Computed values

WMoPtNi (space group Pmmm) by DFT-PBEsol -> room-temperature resistivity 21 μΩ·cm
In$_2$TeS (space group Pmn2$_1$, No. 31) by DFT (LDA) -> directionally averaged hole effective mass (harmonic mean) 0.413 m0, G$_H$ 18.65 GPa, Young's modulus (Voigt–Reuss–Hill average) 46.92 GPa, ω$_{max}$(Γ) of the simulation cell 289.2 cm^-1, isotropic Poisson ratio (VRH) 0.258, polycrystalline P-wave velocity 3.078 km s⁻¹
Cu$_2$NiGeS$_4$ (space group I$\bar{4}$, No. 82) by DFT-r2SCAN -> lowest optical-branch frequency at the BZ center (negative for an imaginary mode) 90.97 cm^-1
As$_2$S$_2$Te (space group R3m, No. 160), on the lattice of Sb2S2Te by rVV10 (remark: without LO-TO splitting) -> highest optical phonon frequency at Γ 222 cm^-1
MoAlN2 (space group P3m1) by RPA@r2SCAN -> formation enthalpy -0.6 eV per atom
InSi$_5$ (space group P4/mmm, No. 123) by DFT-r2SCAN -> D$_{calc}$ 4.190 g/cm^3, avg. NN distance r$_{NN}$ 2.617 Å, cell length a 3.301 Å, lattice constant c 9.282 Å, avg. NN distance at the Si site (12 neighbors) 2.855 Å
Ti$_2$NbTa$_3$N$_6$ (space group R3, No. 146) by DFT-PBEsol -> C$_{33}$ 763.7 GPa, C$_{44}$ 248.5 GPa, isotropic Poisson ratio (VRH) 0.212, polycrystalline P-wave velocity 7.592 km s⁻¹, polycrystalline shear wave velocity 4.591 km s⁻¹, θ$_D$ from the mean sound velocity 694.5 K
ZrIrSi (space group Pnma, No. 62) by DFT (LDA) -> atomic volume 15 Å3/atom
Cd$_3$HgSSeTe$_2$ (space group Cm, No. 8) by PET-OMAD-S (machine-learned potential) -> formation enthalpy -0.4 eV per atom
Ti$_3$Pt$_2$PdIn$_2$Al (space group Amm2, No. 38) by AM05 (remark: doubtful: it includes the strain energy of another functional's geometry) -> formation enthalpy -0.7 eV per atom
chalcopyrite silver aluminum sulfide (space group I$\bar{4}$2d, No. 122) by DFT-r2SCAN (remark: without LO-TO splitting) -> highest optical phonon frequency at Γ 441 cm^-1
rhombohedral potassium niobate, +1% biaxial strain in the (0001) plane by r2SCANh -> theoretical lowest direct bandgap 4.556 eV
SrCaRhGa (space group R3m, No. 160) by optB86b-vdW -> theoretical band gap 0.0 eV
NaLi3B2F10 (space group C2/m) by WC -> theoretical band gap 7.5 eV
Mo$_3$SnS$_7$Te (space group P3m1, No. 156), +1% uniaxial strain along [1-100] by rVV10 (remark: without LO-TO splitting) -> highest optical phonon frequency at Γ 412 cm^-1
Ga$_4$Al$_2$As$_5$Sb (space group P3m1, No. 156) by DFT-HSE06 -> theoretical lowest direct bandgap 0.692 eV, directionally averaged hole effective mass (harmonic mean) 0.244 m0, G$_H$ 42.58 GPa, Young's modulus (Voigt–Reuss–Hill average) 105.8 GPa, C$_{11}$ 129.6 GPa, C$_{12}$ 42.41 GPa
ZrIrCoAl (space group F$\bar{4}$3m, No. 216), +1.2% biaxial strain in the (001) plane by DFT-PBEsol (remark: without LO-TO splitting) -> highest optical phonon frequency at Γ 296 cm^-1
Co$_2$NiAl$_3$ (space group P4/mmm, No. 123) by AM05 -> atomic volume 11 Å3/atom
BaLa$_2$ZnSe$_5$ (space group I4/mcm, No. 140) by DFT-PBEsol (remark: without LO-TO splitting) -> highest optical phonon frequency at Γ 261 cm^-1
Ba$_2$CrSbO$_6$ (space group Fm$\bar{3}$m, No. 225), +0.75% biaxial strain in the (111) plane by DFT-r2SCAN (remark: without LO-TO splitting) -> highest optical phonon frequency at Γ 730 cm^-1
Ru3Ni (space group Pmm2) by MACE-MPA-0 (machine-learned potential) -> bulk modulus B$_0$ 297 GPa
Cu2IrZn (space group P4/mmm) by DFT-HSE06 -> atomic volume 13 Å3/atom
Zr2PdP3 (space group P-4m2) by DFT-r2SCAN -> DOS within ~0.2 eV of E$_F$ 0.318 states/eV per atom
TiRh$_2$NiB (space group P4/mmm, No. 123) by DFT-PBEsol -> lowest optical-branch frequency at the BZ center (negative for an imaginary mode) 64.45 cm^-1